DFT results

## AsAl₃N₄ (P4̄3m, cubic)
LAK results
electronic density of states near the Fermi level (within about 0.2 eV): 0.098 states/eV per atom

## NaCd (Pmmn, orthorhombic), uniaxial [100] strain of -1.2%
r2SCAN meta-GGA results
electronic density of states near the Fermi level (within about 0.2 eV): 0.366 states/eV per atom

## CdPbS2 (P4/mmm), at 4 GPa
r2SCAN meta-GGA results
electronic density of states near the Fermi level (within about 0.2 eV): 0.103 states/eV per atom

## ordered ZnS₀.₂₅Se₀.₇₅ (P4/mmm, tetragonal)
DFT-LDA results
electronic density of states near the Fermi level (within about 0.2 eV): 0.313 states/eV per atom